Computed values

According to DFT-r2SCAN, PdCuAu5 (Cmmm) has an occupation n_4d per Pd atom of 9.4, an occupied Pd 4d band center relative to the Fermi level of -2.31 eV, an occupation n_3d per Cu atom of 9.9, an occupied Cu 3d band center relative to the Fermi level of -2.02 eV, an occupation n_5d per Au atom of 9.7 and an occupied Au 5d band center relative to the Fermi level of -4.29 eV.
At the r²SCAN+rVV10 level, Sn6GeF16 (C2/c, no. 15) shows an occupation n_5s per Sn atom of 1.7, a normalized first moment of the occupied Sn 5s projected density of states about the VBM of -3.04 eV, an occupation n_5p per Sn atom of 0.8, a normalized first moment of the occupied Sn 5p projected density of states about the VBM of -3.48 eV, an occupation n_4s per Ge atom of 0.5 and a normalized first moment of the occupied Ge 4s projected density of states about the VBM of -9.16 eV.
According to DFT-r2SCAN, SnPd9Ta2 (P4/mmm, no. 123) has an occupation n_5d per Ta atom of 3.6, an occupied Ta 5d band center relative to the Fermi level of -3.97 eV, an occupation n_4d per Pd atom of 9.2, an occupied Pd 4d band center relative to the Fermi level of -3.89 eV, an occupation n_5s per Sn atom of 1.4 and an occupied Sn 5s band center relative to the Fermi level of -8.03 eV.
At the DFT-r2SCAN level, GaCuTi2 (P4/mmm, no. 123) shows an occupation n_3d per Ti atom of 2.9, an occupied Ti 3d band center relative to the Fermi level of -1.71 eV, an occupation n_3d per Cu atom of 9.6, an occupied Cu 3d band center relative to the Fermi level of -3.35 eV, an occupation n_4s per Ga atom of 1.3 and an occupied Ga 4s band center relative to the Fermi level of -6.97 eV.